DFT results

| formula | case | functional | result |
|---|---|---|---|
| SiCl3 + H2O abstraction channel of the gas-phase SiHCl3 + OH reaction | - | ωB97X-D3(BJ) | O–H internuclear separation for the new bond in the second-listed product 0.96 Å; Mayer bond order of the new O-H bond in the second product 1.00; charge on the oxygen centre in the second product by Hirshfeld partitioning -0.33 e |
| SiH2CH3 + H2O abstraction channel of the gas-phase SiH3CH3 + OH reaction | - | ωB97X-D3(BJ) | O–H internuclear separation for the new bond in the second-listed product 0.96 Å; Mayer bond order of the new O-H bond in the second product 1.00; charge on the oxygen centre in the second product by Hirshfeld partitioning -0.33 e |
| transition state of the gas-phase oxidative addition Pt(CH3)2(cod) + H2O → PtH(CH3)2(cod)(OH) | singlet path; cod: 1,5-cyclooctadiene | ωB97X-D3(BJ) | O···H separation in the bond undergoing cleavage 1.49 Å; Mayer bond order of the scissile oxygen–hydrogen bond 0.29; r(Pt–O) for the bond being formed 2.17 Å; Mayer bond order of the forming Pt-O bond 0.49; r(Pt–H) for the bond being formed 1.57 Å; Mayer bond order of the forming Pt-H bond 0.69 |
| transition state of the gas-phase oxidative addition CoCp(CO) + CH3OH → CoH(CH3O)Cp(CO) | singlet path | ωB97X-D3(BJ) | O···H separation in the bond undergoing cleavage 1.47 Å; Mayer bond order of the scissile oxygen–hydrogen bond 0.23; r(Co–O) for the bond being formed 1.90 Å; Mayer bond order of the forming Co-O bond 0.66; r(Co–H) for the bond being formed 1.46 Å; Mayer bond order of the forming Co-H bond 0.65 |
| transition state of the gas-phase oxidative addition RhCp(CO) + CH3OH → RhH(CH3O)Cp(CO) | singlet path | ωB97X-D3(BJ) | O···H separation in the bond undergoing cleavage 1.46 Å; Mayer bond order of the scissile oxygen–hydrogen bond 0.29; r(Rh–O) for the bond being formed 2.07 Å; Mayer bond order of the forming Rh-O bond 0.49; r(Rh–H) for the bond being formed 1.57 Å; Mayer bond order of the forming Rh-H bond 0.63 |
| transition state of the gas-phase oxidative addition Rh(MeCp) + H2O → RhH(MeCp)(OH) | singlet path | ωB97X-D3(BJ) | O···H separation in the bond undergoing cleavage 1.34 Å; Mayer bond order of the scissile oxygen–hydrogen bond 0.38; r(Rh–O) for the bond being formed 2.07 Å; Mayer bond order of the forming Rh-O bond 0.49; r(Rh–H) for the bond being formed 1.60 Å; Mayer bond order of the forming Rh-H bond 0.60 |
| SiHCl2 + H2O abstraction channel of the gas-phase SiH2Cl2 + OH reaction | - | ωB97X-D3(BJ) | O–H internuclear separation for the new bond in the second-listed product 0.96 Å; Mayer bond order of the new O-H bond in the second product 1.00; charge on the oxygen centre in the second product by Hirshfeld partitioning -0.33 e |
| gas-phase oxidative addition Ru(PhEt) + CH3OH → RuH(CH3O)(PhEt) | PhEt: ethylbenzene | ωB97X-D3(BJ) | length of the reacting O–H bond in the second reactant 0.96 Å; Mayer bond order (MBO) of the reactive O–H bond in the second reactant 0.98; Hirshfeld partial charge on the O atom of the second reactant -0.26 e |
| the gas-phase reaction Si(OCH3)3(CH2CH2CH3) + Si(O)(OSiH3)3 → Si(OCH3)3(CH2CH2CH2) + Si(OH)(OSiH3)3 | second reactant: a molecular model of a non-bridging oxygen, which is an Si-O radical; surface modeled: silica | ωB97X-D3(BJ) | O–H internuclear separation for the new bond in the second-listed product 0.96 Å; Mayer bond order of the new O-H bond in the second product 0.93; net charge on the second product's reaction-site oxygen from Hirshfeld population analysis -0.31 e |
| reactant complex of the gas-phase oxidative addition Rh(MeCp) + H2O → RhH(MeCp)(OH) | triplet | ωB97X-D3(BJ) | O–H distance (bond broken in the reaction) 0.97 Å; Mayer bond order (MBO) of the O–H bond cleaved during the reaction 0.97; distance between the Rh and O atoms that become bonded in the reaction 2.28 Å; Rh–O Mayer BO (bond made in the reaction) 0.23; distance between the Rh and H atoms that become bonded in the reaction 2.70 Å; Rh–H Mayer BO (bond made in the reaction) 0.00 |
| TS(Rh(CH2CHCH2)(CO) + H2O → RhH(CH2CHCH2)(OH)(CO), gas-phase oxidative addition) | singlet path | ωB97X-D3(BJ) | O···H separation in the bond undergoing cleavage 1.58 Å; Mayer bond order of the scissile oxygen–hydrogen bond 0.28; r(Rh–O) for the bond being formed 2.05 Å; Mayer bond order of the forming Rh-O bond 0.61; r(Rh–H) for the bond being formed 1.53 Å; Mayer bond order of the forming Rh-H bond 0.72 |
| formation of RuH(C6H6)(OH) from Ru(C6H6) and H2O by gas-phase oxidative addition | - | ωB97X-D3(BJ) | d(O–H) of the broken bond in the product 2.47 Å; BO_Mayer(O–H) of the broken bond in the product 0.02; Ru-O distance in the product (new bond) 1.91 Å; MBO(Ru–O) for the new bond in the product 0.94; Ru-H distance in the product (new bond) 1.61 Å; MBO(Ru–H) for the new bond in the product 0.92 |